Calculated properties

Task: estimate the rev-vdW-DF2 result for the HCl* → Cl* + H* step on Al-terminated RuAl(100) carrying a preadsorbed chlorine density of 5.6 per nm² (lateral cell area: 1.07 nm²) (remark: not checked against measurements; an adsorbed state may be short-lived; the search may have missed a lower arrangement of the layer).
Answer: reaction energy for separately adsorbed reactants and products -1.01 eV

Task: estimate the LAK on r2SCAN geometries result for an O atom (bonded to 1 Ga and 3 Zn; 2.84 Å from the defect) at an O vacancy with one H 2.4 Å away (charge -1; as H on metal; the missing O was bonded to 1 Ga and 3 Zn; the metals nearest to the vacant site are Zn at 1.6 Å, Ga at 1.8 Å, Zn at 2.0 Å, Zn at 2.5 Å and Zn at 3.5 Å) in amorphous GaZnO_x (Ga/Zn = 1/2) (remark: such values missed their lab check; a learned potential made the glass; metals trap two of the electrons, and in HSE06 such forms are almost never as stable as charge +1).
Answer: oxygen-17 quadrupolar coupling C_Q 3.22 MHz

Task: estimate the transition-state theory on r2SCAN+rVV10 result for the reaction Si-O + CH3OH → Si-OCH3 + H-O of one molecule with one Si-O bond in HfSiO₄ in non-crystalline form (one representative bond, r = 1.63 Å, attacked atom Si (neighbors O ×4), leaving atom O (neighbors Si ×1, Hf ×1, bond angle 137°)) (remark: not checked against measurements; a learned potential made the glass; other bonds change too; may be several orders of magnitude too high; the search is unsure in glasses with a metal; the highest of 2 saddles; includes the molecule's move from another atom, where it may react more easily; the attacked bond doesn't fully break; a higher saddle may lie on the way; no tunnelling or back reaction).
Answer: lg k at 25 °C (rate constant k in s⁻¹, reactant molecule already beside the bond) -20.5

Q: What does DD-RSH-CAM give for interstitial platinum (Ptᵢ) in cubic lanthanum oxide (Ia3̄) (remark: a lower state may be missing; spin-orbit coupling matters here, and is left out; less sure for a partly filled d or f shell; r2SCAN misplaces the host's 4f levels; the host's gap may be too wide; the guest may have taken a host atom's site; this method missed its lab check)?
A: The transition level (0/2-) above E_v is 4.95 eV and the transition level (0/2-) below E_c is 1.27 eV.

Task: estimate the r2SCAN+rVV10 result for an unsupported (100) film of bct (P42/mnm) GaN, 6 cation layers thick (indices based on a 5.5 × 5.5 × 3.2 Å unit cell, 2×1 supercell, coverage of 4 H₂O per 35 Å² on each side) (remark: not checked against measurements).
Answer: average metal–nitrogen bond distance for surface N bonded to 4 cations 1.94 Å, mean Bader charge of 4-coordinate nitrogen at the surface -1.62 e, mean d(M–NH₃) for surface NH₃ bonded to 1 cation 2.33 Å, mean QTAIM charge of surface NH₃ with 1 nearest-neighbour cation 0.04 e, average metal–oxygen bond distance for surface O bonded to 3 cations 1.88 Å and mean Bader charge of 3-coordinate oxygen at the surface -1.32 e

Task: estimate the harmonic transition-state theory on r2SCAN+rVV10//rev-vdW-DF2 result for the reaction SiH2I2* → SiHI2* + H* on Si-terminated tetragonal WSi2(112) precovered with 8.0 Cl per nm² (1.24 nm² cell) (remark: the same calculation in rev-vdW-DF2 missed its lab check on clean surfaces' barriers; the surface itself rearranges; the layer rearranges into a lower form than its reference; the layer has a lower arrangement that the search missed; counts from the reactant's rearranged layer; the top may be too high, as its layer is in a higher form than the reactant's; may include a further rebuilding of the surface; no saddle was found on the path).
Answer: log10 of the rate constant of the forward reaction in s⁻¹ at 200 °C -2.0, log10 of the rate constant of the forward reaction in s⁻¹ at 300 °C 0.8 and log10 of the rate constant of the forward reaction in s⁻¹ at 400 °C 2.8

Q: What does r2SCAN+rVV10 give for (0001)-oriented wurtzite-type Ga₀.₆₇Sc₀.₃₃N between Ti-terminated TiB₂(0001) electrodes at zero bias (8 cation planes thick, ordered alloy with zigzag chains of the rarer cation, AlB2-type TiB2 strained to fit the film, single domain, at the interface that the polarization points toward) (remark: not checked against measurements; the electrode is strained by up to 5.3%; an interface reacted; the film reconstructed here)?
A: The interfacial separation (outermost film cations to first electrode plane) is 2.51 Å, the interface-plane rumpling on the electrode side is 0.03 Å, the QTAIM charge per unit area on the closer half of the electrode is 10.76 e/nm², the average net charge on the film's outermost nitrogen atoms from Bader analysis is -1.65 e and the maximum height of the film's N atoms above its outermost cation plane is 1.26 Å.

Q: What does DFT (r2SCAN) give for an In atom (neighbours O at 2.03, 2.03, 2.13, 2.27 and 2.35 Å; nearest metal Zn at 3.08 Å; 3.29 Å from the defect) at an O vacancy holding one H (charge 0; as H on metal; the missing O was bonded to 2 In and 1 Ga; nearest metals Ga at 2.0 Å, In at 2.3 Å, In at 2.9 Å, Ga at 3.0 Å and In at 3.5 Å) in low-density amorphous structure of InGaZnO₄ at 5.24 grams per cubic centimetre (remark: a learned potential made the glass; it may ionize in a larger cell; this form is never the stable one in HSE06)?
A: The atomic s spin population ρ_s in the PAW sphere is 0.012 electrons, the p component of the local spin magnetization in the PAW sphere is 0.004 electrons and the spin-up minus spin-down d occupation in the atom's PAW sphere is 0.002 electrons.

Task: estimate the DFT (r2SCAN) result for Cr on Al's site in Ga3AlP4 (P-43m) (an ordered alloy).
Answer: number of singly occupied orbitals in the +1 charge state 2, number of singly occupied orbitals in the 0 charge state 3, number of singly occupied orbitals in the -1 charge state 4, number of singly occupied orbitals in the -2 charge state 5, on-site magnetic moment of Cr in the +1 charge state, integrated over the PAW sphere 2.27 μ_B and on-site magnetic moment of Cr in the 0 charge state, integrated over the PAW sphere 2.72 μ_B

Q: What does ωB97X-D3(BJ) give for the transition state of the gas-phase oxidative addition MoHCp(CO)2 + CH4 → MoH2(CH3)Cp(CO)2 (singlet pathway)?
A: The C-H distance (breaking bond) is 1.58 Å, the order of the breaking carbon-hydrogen bond from Mayer analysis is 0.28, the r_Mo–C (forming bond) is 2.32 Å, the MBO of the forming Mo–C bond is 0.76, the r_Mo–H (forming bond) is 1.68 Å and the MBO of the forming Mo–H bond is 0.57.

Task: estimate the B3LYP-D4/C-PCM result for the first reaction intermediate formed when H₃PO₄ breaks the W-O bond of WO₂(OH)-OWO₂OH (a model cluster for WO₃) in water (1 further explicit water, etchant at 1 mol/L, a path on which the metal first binds the new group; at this point: with the bond whole and a new group other than water on the metal).
Answer: distance between the central W and the leaving O 1.967 Å

Task: estimate the PBEsol ΔSCF on HSE06 geometries result for an In atom (bonded to 6 O at 2.01 to 2.42 Å; 2.7 Å from the defect's centre; 2.6 Å into the amorphous InGa3Zn2O8 from the interface) at an O vacancy with added N (charge +5; 0.3 Å into the amorphous InGa3Zn2O8 from the interface) in a stack of amorphous HfO2 on amorphous InGa3Zn2O8 (remark: atoms' shifts narrowly missed their lab check; one small model of the interface; includes a wider rearrangement of the stack; atoms move off their sites).
Answer: change in the same atom's In 3d binding energy on introducing the defect 0.84 eV, initial-state component of the In 3d CLS vs. the same atom in the defect-free cell 0.78 eV and final-state (screening) contribution to the In 3d binding energy shift relative to the same atom in the defect-free structure 0.06 eV

Q: What does r2SCAN+rVV10 give for an unsupported (011) nanosheet comprising 8 cationic layers of orthorhombic Pca21-ZrO₂ (polar axis [001], adsorbed species: OH⁻ (positive face) and H⁺ (negative face), 2 each per 38 Å²) (remark: not checked against measurements; includes the effect of the field from its faces' net charge; the bare film is only metastable; it may have no barrier to the lower form; only metastable)?
A: The E_ads per charge pair put on the faces of the bare film by taking up H₂O (negative if favourable) is -1.952 eV.

Q: What does r2SCAN on HSE06 geometries give for a sodium–copper defect pair (Na_Zn–Cu_Zn) in zinc oxide (charge 0, spin 1, about Cs symmetry, nucleus: Zn with 4 O at 1.96 to 1.97 Å, 3.25 Å from the atom with the most spin, mean of 2 alike)?
A: The ⁶⁷Zn quadrupolar coupling constant C_Q is 6.20 MHz and the integrated spin magnetization in the atom's Voronoi volume is 0.009 electrons.

Task: estimate the hybrid DFT (HSE06) result for interstitial H near the interface of SiO2 on GaN(1-100) (3.5 Å into the amorphous SiO2 from interface 2, bonded to 1 O at charge +1, bonded to 1 Si at charge -1) (remark: one site in one model).
Answer: net spin magnetic moment in charge state 0 1 μ_B, Q(H) from IAO analysis, charge state 0 0.02 e and largest Hirshfeld-projected spin on any one atom, an H atom, charge state 0 0.80 μ_B

Q: What does PW6B95-D3(BJ)//ωB97X-D3(BJ) give for the homogeneous gas reaction in which ReF₆ and AlI₃ swap ligands to yield ReF₅I and AlFI₂ (remark: not checked against measurements; strong spin-orbit coupling is left out)?
A: The doublet-path TS enthalpy at 298 K, elementary step 1 of 2, from separated reactants is -0.9 kJ mol⁻¹.

Q: What does DD-RSH-CAM give for Rh on Zn's site in MgZnSe2 (P-4m2) (an ordered alloy) (remark: a charge may not be stable)?
A: The maximum stable charge state is 2 e.

Q: What does optB88-vdW//rev-vdW-DF2 give for the reaction Rh(hfac)(CO)2(g) + 3 NH3(g) → Rh(s) + 3 HCN(g) + 4 CO(g) + 1/2 H2(g) + 6 HF(g) (hfac: hexafluoroacetylacetonate) (remark: this method missed its lab check, putting depositions too far uphill)?
A: The reaction energy (electronic) is 6.24 eV, the Δ_rG at 200 °C, p_i = 1 bar for every gas is -1.54 eV, the Δ_rG at 300 °C, p_i = 1 bar for every gas is -2.98 eV and the Δ_rG at 400 °C, p_i = 1 bar for every gas is -4.42 eV.

Q: What does hybrid DFT (HSE06) give for interstitial manganese (Mnᵢ) in ordered In₀.₅Al₀.₅P (P4̄m2) (μ_i = μ_i(pure element) for every species) (remark: a lower state may be missing; a hybrid suits this metal reservoir poorly; not checked against measurements)?
A: The defect formation energy with E_F halfway between the VBM and CBM is 0.78 eV, the defect charge state q (E_F at midgap) is 2 e, the energy of formation for net charge +2 with the electron chemical potential at the VBM is -1.49 eV, the energy of formation for net charge +1 with the electron chemical potential at the VBM is 0.06 eV and the energy of formation for net charge 0 with the electron chemical potential at the VBM is 2.21 eV.

Q: What does r2SCAN+rVV10 give for the reaction Si-N + HBr → Si-Br + H-N of one molecule with one Si-N bond in amorphous SiBCN containing 8 atomic percent hydrogen (modeled as Si₂₈B₂₄N₅₄C₈H₁₀) (single 1.76 Å bond chosen for a low TS, attacked Si in SiN_4 coordination, leaving N in NH_1Si_2 coordination with angles of 123° and 123° to the bond, in the product) (remark: the glass is a bond-switching model; the molecule splits at another bond first; the attacked bond doesn't fully break)?
A: The partial charge of the attacked silicon from Bader analysis is 2.92 e, the Bader charge of the leaving nitrogen is -1.65 e, the q_Bader(Br of the molecule) is -0.68 e and the Bader charge on the transferred H atom is 0.45 e.

Q: What does optB88-vdW//rev-vdW-DF2 give for the reaction Ru(acac)3(g) + 45/16 Al(CH3)3(g) → Ru(s) + 45/16 Al(acac)(CH3)2(g) + 3/8 CHCCHCO(g) + 9/4 CH4(g) (acac: acetylacetonate) (remark: this method missed its lab check, putting depositions too far uphill)?
A: The reaction energy (electronic) is -6.26 eV, the Δ_rG at 200 °C, p_i = 1 bar for every gas is -7.04 eV, the Δ_rG at 300 °C, p_i = 1 bar for every gas is -7.20 eV and the Δ_rG at 400 °C, p_i = 1 bar for every gas is -7.35 eV.

Q: What does DFT (r2SCAN) give for Si at the C site near the SiO₂/polar 4H-SiC interfaces, model no. 3 (in 4H-SiC at a depth of 6.4 Å from its Si-face (0001) interface with SiO₂ (no. 1), 4 Si in the site's first shell) (remark: one site in one model; one charge is only metastable; the same calculation in HSE06 missed its lab check)?
A: The +2/+1 CTL referenced to the 4H-SiC VBM is -0.27 eV.

Q: What does DFT (r2SCAN) give for Si at the coincidence interface of Ir(111) with Al-terminated α-Al2O3(0001) (one solute atom per 0.77 nm², matched at 3:1 surface cells, rotated by 30°, Al2O3 strained by -1.1% and -1.1%) (remark: not checked against measurements; an idealized interface, with no sites tried inside the Al2O3; the cell's two interfaces act on each other across the thin layer)?
A: The solute segregation energy to the lowest-energy site from a substitutional site in bulk Ir (negative if bound) is -1.55 eV.

Q: What does hybrid DFT (HSE06) give for a vacancy–nitrogen defect pair (V_C–N_C) in 4H-silicon carbide (hk configuration on C sites, total magnetic moment 1 μ_B for q = +2 and 0 μ_B for q = +1) (remark: the pair isn't bound at some charges; such barriers missed their lab check, and real ones can be far lower)?
A: The classical h⁺ capture barrier (CCD curve crossing, q_initial = +1) is 0.15 eV and the E_b (Marcus), hole capture, q = +1 is 0.09 eV.

Task: estimate the r2SCAN molecular dynamics result for the recoil ejection of SiI from the surface of Si(100)-(2×1), with one H on each dimer atom, then modified (H replaced by I: 5.1 per nm²) (kick along the outward normal to the group SiI as a whole, which has 3 Si-Si bonds to the surface and whose Si lies 2.35 Å below the highest atom, 1.18 nm² cell at 0 K, one trajectory after a recoil of 28.13 eV, the departing fragment being the kicked atoms with any ligands that hung on them, less any that have broken away).
Answer: largest surface-ward force on the departing fragment 4.51 eV/Å and Δz at F_max for the departing fragment 1.22 Å

Task: estimate the harmonic transition-state theory on optB88-vdW//rev-vdW-DF2 result for the reaction Pt(MeCp)* → Pt(cyclo[C(CH2)CHCHCHCH])* + H* on Pt(111) (remark: the same calculation in rev-vdW-DF2 missed its lab check on barriers; an adsorbate's ring lies on the surface, and has nearly left its metal; the barrier may be too low, as DFT didn't follow the whole path).
Answer: common logarithm of the rate constant of the back reaction in s⁻¹ per site, at 300 °C and unit coverages 7.3

Q: What does r2SCAN+rVV10 give for an AbC BcA parallel bilayer, CdI₂-type ZnCl₂ on PtS₂ (site letters run upward, cations lowercase and anions uppercase, layers constrained to equal in-plane lattice constants) (remark: not checked against measurements; rough, as the fitted sliding curve is poor)?
A: The in-plane rigid-layer mode frequency is 17.1 cm-1.

Q: What does ωB97M-V//ωB97X-D3(BJ) give for the gas-phase dissociation Ti(NMe2)3(O2CH)⁻ → Ti(NMe2)2(O2CH) + NMe2⁻ (remark: not checked against measurements)?
A: The dissociation energy D_0 is 3.25 eV.

Task: estimate the ωB97X-D3(BJ) result for the homogeneous gas reaction in which WO₂Cl₂ and AlH(CH₃)₂ swap ligands to yield WH(O)₂Cl and Al(CH₃)₂Cl.
Answer: distance between the W and Cl atoms of the reacting bond in the first reactant 2.25 Å, Mayer bond order (MBO) of the reactive W–Cl bond in the first reactant 1.09, Hirshfeld charge of W in the first reactant 0.78 e, length of the reacting Al–H bond in the second reactant 1.59 Å, Al-H Mayer BO (reacting bond, reactant 2) 0.94 and Hirshfeld charge on Al in the second reactant 0.55 e

Q: What does ωB97X-D3(BJ) give for an intermediate of the gas-phase ligand exchange Nb((CH3)3CN)(N(CH3)2)3 + AlH(CH3)2 → NbH((CH3)3CN)(N(CH3)2)2 + Al(N(CH3)2)(CH3)2 (singlet, with both the old and the new bonds)?
A: The S − ΣS(free reactants) at 298 K, 1 bar is -204.4 J/(mol K) and the q_Hirshfeld (first reactant fragment) is 0.20 e.

Task: estimate the DFT (r2SCAN) result for an N dangling bond (backed by two Si) near the interface of Si₃N₄ on Si(001) (1.6 Å into the amorphous Si3N4 from interface 1, total charge +1, reaction: N-H → bare N + H in a nearby bond) (remark: one path at one site in one model; the bonds that change differ from those named; a carrier stays in the bands, so the reacting atoms have another charge; not checked against measurements).
Answer: forward energy barrier 2.30 eV

Task: estimate the RPBE//r2SCAN+rVV10 result for the reaction Hf* + 4 F* + 3 H2(g) → Hf vacancy + HfH3F(g) + 3 HF(g) at a top Hf atom (originally bonded to 6 F) on amorphous HfOF2 (1.39 nm² cell) (remark: r2SCAN+rVV10 missed its lab check on which materials etch; one site of one small amorphous model).
Answer: ΔE_overall per atom removed 7.25 eV